revPBE run on Hf2NbN3 in P-3m1, No. 164 finished: N(E) within ~0.4 eV of E_F = 0.335 states/eV per atom
AM05 run on TiSnTe4 in Imma finished: N(E) within ~0.4 eV of E_F = 0.623 states/eV per atom
LDA run on HfTi5N6 in C2/m, No. 12 finished: N(E) within ~0.4 eV of E_F = 0.393 states/eV per atom
GFN1-xTB (tight binding) run on NbMoS2Se2 in P-6m2, No. 187, In incorporated on the Nb sublattice (In_Nb), 1 in 4 (remark: doubtful: it relaxed to a cell whose proportions differ from the given one's by over 8%) finished: N(E) within ~0.4 eV of E_F = 0.588 states/eV per atom
AM05 run on ordered Sn0.25Si0.25Ge0.5 in P3m1, No. 156, Sb incorporated on the Sn sublattice (Sb_Sn), under +2% of biaxial strain in the (0001) plane, 1 in 9 (remark: doubtful) finished: N(E) within ~0.4 eV of E_F = 0.144 states/eV per atom
WC run on AgAuPb8 in C222, No. 21 finished: N(E) within ~0.4 eV of E_F = 0.478 states/eV per atom
PBEsol run on YAl2Ge2 in P-3m1, No. 164, As incorporated on the Ge sublattice (As_Ge), 1 in 12 finished: N(E) within ~0.4 eV of E_F = 0.316 states/eV per atom
r²SCAN+rVV10 run on ordered PtGe0.25Si0.75 in Pm, No. 6, Cu incorporated on the Pt sublattice (Cu_Pt) (site 3 of 4), 1 in 16 finished: N(E) within ~0.4 eV of E_F = 0.246 states/eV per atom
PBEsol run on TiNbB4 in P6/mmm, No. 191 finished: N(E) within ~0.4 eV of E_F = 0.249 states/eV per atom
PBEsol run on Li2AuGa in F-43m, No. 216, Mn incorporated on the Li sublattice (Mn_Li) (next to 4 Ga and 4 Li), 1 in 16 finished: N(E) within ~0.4 eV of E_F = 0.333 states/eV per atom, spin polarization around the Fermi energy = -10.29 %, total spin moment per cell = 3.446 Bohr magnetons, highest spin moment of any atom = 3.422 Bohr magnetons
LDA run on Pb2GeSi3C3Sn3 in Cm, No. 8 (remark: doubtful) finished: N(E) within ~0.4 eV of E_F = 0.238 states/eV per atom
PBEsol run on ordered Si0.5Ge0.375Sn0.125 in P3m1, No. 156, Al incorporated on the Si sublattice (Al_Si) (next to 4 Si), 25% Al finished: N(E) within ~0.4 eV of E_F = 0.242 states/eV per atom
PBEsol run on Au4Pb2P3Sb in Cm, No. 8 finished: N(E) within ~0.4 eV of E_F = 0.340 states/eV per atom
PBEsol run on Nb2CS2, P incorporated on the S sublattice (P_S) in a sheet, 25% P finished: N(E) within ~0.4 eV of E_F = 0.375 states/eV per atom
LDA run on YAu4Ag in F-43m finished: N(E) within ~0.4 eV of E_F = 0.478 states/eV per atom
PBE run on HfMoS4 in Cm, No. 8 (remark: doubtful) finished: N(E) within ~0.4 eV of E_F = 0.157 states/eV per atom